First-principles data

Pd-Cd-In compound Pd9CdIn2 (#164) by DFT-PBEsol → bulk modulus K 171 GPa
Ca-In-Sn compound Ca3In2Sn (#65) by PET-MAD-S 1.6 (machine-learned potential) (remark: without LO-TO splitting) → ω_max(Γ) 195 1/cm
SnGe2S6 (#15) by OFR2 (remark: doubtful: it includes the strain energy of another functional's geometry) → enthalpy of formation -0.36 eV/atom
Lu-Al compound LuAl (#221), -0.8% uniaxial deformation along [001] by DFT-r2SCAN (remark: without LO-TO splitting) → ω_max(Γ) 244 1/cm
H2Pb2SOI2 (#8) by optPBE-vdW → directionally averaged hole effective mass (harmonic mean) 1.234 m₀
CsKRb2Li4Te4 (I4mm) by DFT-PBEsol → volume per atom 31.5 Å3/atom
BeCdGe2P4 (#82) by MS2 (remark: doubtful: it includes the strain energy of another functional's geometry) → mixing enthalpy with respect to I-42d CdGeP2 and I-42d BeGeP2 43.76 meV/atom
Ta-Nb-Cr-Mo compound TaNb2Cr2Mo (#65) by DFT-HSE06 → volume per atom 15.3 Å3/atom
ordered GeS0.4Se0.6 (#139) by vdW-DF2 → min. optical phonon freq. at Γ (imag. as negative) -140.6 1/cm
Mg4VPAs6 (Cm) by PET-OMAD-S (machine-learned potential) → shear modulus (VRH average) 10.81 GPa, Hill Young's modulus EH 30.29 GPa, maximum phonon frequency at Γ (simulation cell) 380.1 1/cm, mixing enthalpy with respect to Cmc21 Mg2PAs3 and Cmc21 Mg2VAs3 -6.405 meV/atom, polycrystalline Poisson's ratio ν (Hill average) 0.401, aggregate compressional wave velocity VP 4.296 km s⁻¹
ZrV2CuN (P4/mmm) by RPA@r2SCAN → enthalpy of formation -0.57 eV/atom
KNS3 (#160) by DFT-PBEsol → volume per atom 22.5 Å3/atom